DFT results

Formula  Symmetry  System  Functional  Remark  Result
Fe₃Pt  -  slab model of the (111) surface, around 8 angstroms thick, outermost platinum swapped out for gold  DFT (PBEsol)  -  electronic DOS in a window of about ±0.2 eV centered on the Fermi energy 1.100 states/eV per atom; spin polarization around the Fermi energy -66.08 %; highest spin magnetic moment among all atomic sites 2.746 μB
Pd₂TiTe₄Se₂  P3m1  2D sheet, number of layers: 2  DFT (PBE)  -  electronic DOS in a window of about ±0.2 eV centered on the Fermi energy 0.525 states/eV per atom
NiCoGe₂  Pmc2₁  -  DFT (PBEsol)  -  electronic DOS in a window of about ±0.2 eV centered on the Fermi energy 0.343 states/eV per atom
Sn₂Ni₃Ag₂  C2/m  (001)-oriented surface, film thickness 15.2 Å  DFT (PBE)  -  electronic DOS in a window of about ±0.2 eV centered on the Fermi energy 0.684 states/eV per atom
GaZnPtSr  R3m  -  DFT (PBEsol)  -  electronic DOS in a window of about ±0.2 eV centered on the Fermi energy 0.442 states/eV per atom; average Fermi velocity 6.127 10⁵ m/s; arithmetic mean of the Voigt and Reuss shear moduli 28.05 GPa; polycrystalline Young's modulus (Hill) 73.84 GPa; elastic stiffness coefficient c11 154.0 GPa; elastic stiffness coefficient c12 77.76 GPa
HfVS4  P2/m  sheet, 2 layers  r2SCAN+rVV10  -  electronic DOS in a window of about ±0.2 eV centered on the Fermi energy 0.300 states/eV per atom; spin polarization around the Fermi energy 93.46 %; highest spin magnetic moment among all atomic sites 1.238 μB
ZrN  -  (10-10) film, about 8 Å thick, with Ta for the outermost Zr  DFT (PBEsol)  doubtful  electronic DOS in a window of about ±0.2 eV centered on the Fermi energy 0.332 states/eV per atom
rock-salt NbC  Fm-3m  (001)-oriented surface, film thickness 8.9 Å  DFT-LDA  -  electronic DOS in a window of about ±0.2 eV centered on the Fermi energy 0.393 states/eV per atom